Calculated properties

Sc4Sb2PS (P4/mmm); r2SCAN; crystal density 4.579 g/cm^3; average distance from each atom to its closest neighbor 2.803 angstrom; a-axis lattice constant 5.606 angstrom; lattice constant c 5.613 angstrom; average distance from the S site to its 6 nearest neighbors 2.804 angstrom
Cd4Te3S (Pm-3m); r2SCAN; crystal density 6.793 g/cm^3; average distance from each atom to its closest neighbor 2.978 angstrom; a-axis lattice constant 5.957 angstrom; average distance from the Cd site to its 6 nearest neighbors 2.978 angstrom
Mn3AgNi (Cm); PBEsol; crystal density 8.167 g/cm^3; average distance from each atom to its closest neighbor 2.492 angstrom; a-axis lattice constant 9.418 angstrom; b-axis lattice constant 2.934 angstrom; lattice constant c 6.608 angstrom; lattice parameter β (conventional cell) 132.4 degrees
Co6Mo7 (R-3m); r2SCAN; crystal density 10.15 g/cm^3; average distance from each atom to its closest neighbor 2.461 angstrom; a-axis lattice constant 4.763 angstrom; lattice constant c 25.60 angstrom; mean radius of the first coordination shell around the molybdenum site 2.746 angstrom
2H-cadmium(II) iodide; r2SCAN+rVV10; crystal density 5.625 g/cm^3; average distance from each atom to its closest neighbor 3.000 angstrom; a-axis lattice constant 4.254 angstrom; lattice constant c 6.900 angstrom; average distance from the Cd site to its 6 nearest neighbors 3.000 angstrom [measured: density = 5.67 g/cm³ (α (C6)), a = 4.24, c = 6.855 Å]
BeSnPbSe3 (P21/m); HSE06; crystal density 5.685 g/cm^3; average distance from each atom to its closest neighbor 2.503 angstrom; a-axis lattice constant 8.983 angstrom; b-axis lattice constant 3.948 angstrom; lattice constant c 9.452 angstrom; lattice parameter β (conventional cell) 94.65 degrees
Si2Ge3C (P3m1); r2SCAN; crystal density 4.381 g/cm^3; average distance from each atom to its closest neighbor 2.196 angstrom; a-axis lattice constant 3.694 angstrom; lattice constant c 9.174 angstrom; mean radius of the first coordination shell around the silicon site 2.268 angstrom
Ag2Te3 (Fdd2); PBEsol; crystal density 6.906 g/cm^3; average distance from each atom to its closest neighbor 2.770 angstrom; a-axis lattice constant 13.76 angstrom; mean radius of the first coordination shell around the tellurium site 2.809 angstrom